bare TiN(100), (benzene)(1,3-cyclohexadiene)ruthenium adsorbed on a full inhibitor layer of bis(dimethylamino)dimethylsilane (bound by SiMe2(NMe2)2 → SiC4H12N* + C2H6N*; 1.1 per nm²), 1.78 nm² cell by optB88-vdW//r2SCAN+rVV10 (remark: not checked against measurements; its electronic state is in doubt) => molecular adsorption energy, E(surface + molecule) − E(surface) − E(molecule) -0.88 eV
HfN (hafnium(III) nitride) (Fm-3m), one H atom captured by the Hf monovacancy, H at a site neighboring 1 N by r2SCAN meta-GGA (remark: rough, from a coarse k-mesh) => V_rel -1.8 Å^3
Al replacing Si at the (112)[1-10] STGB in C11b MoSi2, replacing the least crowded silicon atom, one solute atom for every 0.82 nm² by r2SCAN meta-GGA (remark: not checked against measurements) => solute segregation energy, referenced to a substitutional site in bulk MoSi2 (negative values favour segregation) -0.04 eV
antiparallel bilayer HfS2 sliding from AbC AcB to AbC BaC stacking, -2% in-plane biaxial strain, sites labeled bottom to top, uppercase for anions and lowercase for cations by DFT-LDA (remark: not checked against measurements) => monolayer (1L) 2D stiffness C11 97.3 N/m, monolayer (1L) 2D stiffness C12 20.4 N/m